Crystal  Space group  Method  Result
YAgOS  No. 166  r²SCAN  magnitude of e²qQ/h at the O site 1.27 MHz; maximum oxygen nuclear quadrupole resonance (NQR) frequency 0.380 MHz; electric field gradient (EFG) Vzz at sulfur nuclei 5.57 ×10²¹ V/m²; EFG asymmetry parameter η at the S site 0.00; magnitude of e²qQ/h at the S site 9.35 MHz; maximum sulfur nuclear quadrupole resonance (NQR) frequency 4.67 MHz
BaCa₂YPd  No. 123  r²SCAN  magnitude of e²qQ/h at the Pd site 242 MHz; maximum palladium nuclear quadrupole resonance (NQR) frequency 72.6 MHz
HfV₂  No. 98  r²SCAN  magnitude of e²qQ/h at the V site 5.14 MHz; maximum vanadium nuclear quadrupole resonance (NQR) frequency 1.06 MHz
La₂MgIn₉  No. 123  r²SCAN  magnitude of e²qQ/h at the Mg site 0.236 MHz; maximum magnesium nuclear quadrupole resonance (NQR) frequency 0.071 MHz
Rb₂NaTlAs₂  No. 72  r²SCAN+rVV10  magnitude of e²qQ/h at the As site 146 MHz; maximum arsenic nuclear quadrupole resonance (NQR) frequency 73.1 MHz
Ba2ZrSeS3  Immm  r²SCAN+rVV10  magnitude of e²qQ/h at the Zr site 15.6 MHz; maximum zirconium nuclear quadrupole resonance (NQR) frequency 4.62 MHz; electric field gradient (EFG) Vzz at selenium nuclei -2.50 ×10²¹ V/m²; EFG asymmetry parameter η at the Se site 0.03
ZrTi₂Cu₂Zn₂  No. 12  r²SCAN  magnitude of e²qQ/h at the Ti site 3.49 MHz; maximum titanium nuclear quadrupole resonance (NQR) frequency 0.670 MHz; electric field gradient (EFG) Vzz at copper nuclei -1.72 ×10²¹ V/m²; EFG asymmetry parameter η at the Cu site 0.77; magnitude of e²qQ/h at the Cu site 9.15 MHz; maximum copper nuclear quadrupole resonance (NQR) frequency 5.01 MHz
CsNaAgF₆  No. 5  r²SCAN  magnitude of e²qQ/h at the Na site 2.03 MHz; maximum sodium nuclear quadrupole resonance (NQR) frequency 1.09 MHz; electric field gradient (EFG) Vzz at silver nuclei -19.3 ×10²¹ V/m²; EFG asymmetry parameter η at the Ag site 0.02